formula, symmetry, method, result
C7H5MgNO5, "P2_1/c, #14", r2SCAN+rVV10, hole mass (at 14° from the normal to the bc plane) 2.6 m_e; hole mass (at 14° from c) 6.2 m_e; hole mass (along b) 25 m_e
TcSrN3, "C2/c, #15", r2SCAN, nearest neighbours (Tc–N) 1.71 Å; nearest neighbours (Sr–N) 2.51 Å
Bi2Pt2TiMg, "I-42d, #122", r2SCAN, states at the Fermi level per eV per atom of its element (Ti 3d) 0.14; states at the Fermi level per eV per atom of its element (Pt 5d) 0.007; states at the Fermi level per eV per atom of its element (Bi 6s) 0.003; states at the Fermi level per eV per atom of its element (Bi 6p) 0.011
IrRu3Hf4, "I4/mmm, #139", r2SCAN, resistivity times mean free path along worst axis 21.4 ×10⁻¹⁶ Ω m²; spin polarisation of current 15 %
Ir3In2S2, R-3m, r2SCAN, calculated band gap 0.0 eV
NpPO4F, "C2/m, #12", r2SCAN, magnetic moment 0.0 μB per atom
Zn2Sr3Ge4, "C2/m, #12", r2SCAN, elastic constant (C11) 87.3 GPa; elastic constant (C12) 31.8 GPa; elastic constant (C13) 24.8 GPa; elastic constant (C22) 117 GPa; elastic constant (C23) 29.2 GPa; elastic constant (C33) 108 GPa
FeOCl-type TiNBr, -, r2SCAN+rVV10, mean Bader basin volume (Ti) 7.9 Å³; mean Bader basin volume (N) 13.5 Å³; mean Bader basin volume (Br) 33.3 Å³
In2CdF8, "C2/m, #12", r2SCAN, nearest neighbours (In–F) 2.03 Å; nearest neighbours (Cd–F) 2.12 Å
Sr10MgRu4O20, I4/m, r2SCAN, volume 14 Å³ per atom
usovite-type V2CuCaBa2F14, -, r2SCAN+U, other spins edge below the valence band top 1.61 eV; other spins edge above the conduction band bottom 2.00 eV
Ga4MgCa5, "P4/mmm, #123", r2SCAN, "electrons per atom (filled shells, Ga 4s) 1.6; band centre from the Fermi level (filled shells, Ga 4s) -5.84 eV; electrons per atom (filled shells, Ga 4p) 2.8; band centre from the Fermi level (filled shells, Ga 4p) -1.44 eV"
AuIr2Mg3Y3, "P-62m, #189", r2SCAN, shear modulus 33.3 GPa; Young's modulus 89.0 GPa; Poisson ratio 0.34; density 8.06 g/cm³; hydrostatic bulk modulus 91.7 GPa; universal anisotropy index 0.11
MgRh3Si7, R-3c, r2SCAN, volume 15 Å³ per atom
LaRhSb, P63/mmc, r2SCAN+rVV10, "electrons per atom (filled shells, La 5d) 2.0; band centre from the Fermi level (filled shells, La 5d) -2.25 eV; electrons per atom (filled shells, La 4f) 0.2; band centre from the Fermi level (filled shells, La 4f) -1.39 eV; electrons per atom (filled shells, Rh 4d) 8.5; band centre from the Fermi level (filled shells, Rh 4d) -1.98 eV"
Ca3LaZn4, P4/mmm, r2SCAN, volume 25 Å³ per atom
TaAc2LiS6, "R-3, #148", r2SCAN shifted to the HSE06 gap, calculated onset above band gap 0.20 eV; onset of direct absorption at 10 per μm 2.21 eV; direct absorption at 589 nm 4.7 per μm; efficiency of an ideal solar cell 0.5 μm thick by direct absorption 22.4 %
Ga2Fe2Sc2C, "C2/m, #12", r2SCAN, elastic constant (C44) 101 GPa; elastic constant (C55) 62.1 GPa; elastic constant (C66) 66.7 GPa; elastic constant (C15) 11.6 GPa; elastic constant (C25) -2.0 GPa; elastic constant (C35) 2.4 GPa
NH4Y(SO4)2·H2O, P21/c, r2SCAN, elastic constant (C44) 27.8 GPa; elastic constant (C55) 26.6 GPa; elastic constant (C66) 12.0 GPa; elastic constant (C15) 1.2 GPa; elastic constant (C25) 2.3 GPa; elastic constant (C35) 8.6 GPa
PaCr3Li2N6, "C2/m, #12", r2SCAN, calculated band gap 0.0 eV
NaGaC2O6, "R-3, #148", r2SCAN shifted to the HSE06 gap, refractive index at 589 nm (across c) 1.74; refractive index at 589 nm (along c) 1.53
C14H28Eu2N4O24, "P-1, #2", r2SCAN+rVV10, nearest neighbours (H–O) 0.97 Å; nearest neighbours (H–C) 1.08 Å; nearest neighbours (C–O) 1.25 Å; nearest neighbours (N–C) 1.32 Å; nearest neighbours (Eu–O) 2.39 Å
NiVB3, "Cmcm, #63", r2SCAN, field gradient Vzz (V) 1.77 ×10²¹ V/m²; field gradient's asymmetry (V) 0.08; quadrupole coupling size (V) 2.22 MHz; highest NQR line (V) 0.475 MHz; field gradient Vzz (Ni) 3.74 ×10²¹ V/m²; field gradient's asymmetry (Ni) 0.69
VSnInBr6, "P312, #149", HSE06, calculated band gap 0.4 eV
PaCu2Ba2Se5, "C2/m, #12", HSE06, calculated least direct gap 1.40 eV
La4SnSb2Te, I-4m2, r2SCAN+rVV10, reflectance (450 nm) 35 %; reflectance (550 nm) 36 %; reflectance (633 nm) 35 %; reflectance (650 nm) 35 %
fergusonite NbTmO4, -, r2SCAN, volume 12 Å³ per atom
Sc4GeN2S, "P-6m2, #187", r2SCAN, elastic constant (C11) 261 GPa; elastic constant (C12) 71.5 GPa; elastic constant (C13) 77.2 GPa; elastic constant (C33) 274 GPa; elastic constant (C44) 101 GPa
Li2Rb2GeS4, "C2/c, #15", r2SCAN+rVV10, electron effective mass 0.68 electron masses
beta-PbLi, "Pm-3m, #221", r2SCAN, bulk modulus 36 GPa
Al3Zn4AuSr2, "P-4m2, #115", r2SCAN, volume 21 Å³ per atom
Zn2IrTi, "Pmmn, #59", r2SCAN, permittivity at 633 nm (ε1) -0.12; permittivity at 633 nm (ε2) 28